First-principles data

According to r²SCAN+rVV10, anatase-type TiO₂ doped with 1 Ti-site B and 1 O-site F per 8 formula units (lowest arrangement found, stress-free, space group P1) (remark: not checked against measurements) has a mean boron–ligand distance of 1.379 Å, a shortest B bond length of 1.364 Å, an effective coordination number (ECN) of boron of 3, a maximum deviation of boron from its ideal crystallographic position of 1.13 Å, a mean titanium–ligand distance of 1.934 Å and a shortest Ti bond length of 1.799 Å.

At the HSE06-D3(BJ)//r²SCAN+rVV10 level, the reaction GeH4(g) → GeH3* + H* (dissociative adsorption; GeH3 goes to the Ga atom and H to the Si atom) at the two atoms of one dimer (bare Si and bare Ga) on bare Si(001)-2×1 surface (2.36 nm² cell) (remark: not checked against measurements) shows an adsorption energy before reaction (negative if bound) of -0.51 eV and an energy of reaction, from isolated reactants to product of -1.68 eV.

According to HSE06-D3(BJ)//r²SCAN+rVV10, the reaction O-[C3H9Si]* + Ru(acac)3 → O-Ru(acac)2* + [C3H9Si]acac (Ru(acac)3 = tris(acetylacetonato)ruthenium) at a full inhibitor layer of (dimethylamino)trimethylsilane (bound by SiMe3(NMe2) + H* → SiC3H9* + C2H7N; 2.8 per nm²), less one molecule per cell, on a-SiO₂ slab with 4.1 surface OH per nm² (1.45 nm² cell) (remark: not checked against measurements; one patch of a glass that a learned potential made; the slab has a lower form) has an energy of the adsorbed products relative to the separated reactants of 0.77 eV and a reaction energy including product desorption, relative to the separated reactants of 1.71 eV.

According to ωB97M-V//r²SCAN+rVV10, the reaction Ge-H* + SiH3Cl → Ge-SiH3* + HCl on Ge(100)-(2×1), with one H on each dimer atom (1.28 nm² cell) (remark: r2SCAN+rVV10 missed its lab check on barriers) has an activation energy from the adsorbed state of 1.91 eV and a TS energy relative to separated reactants of 1.56 eV.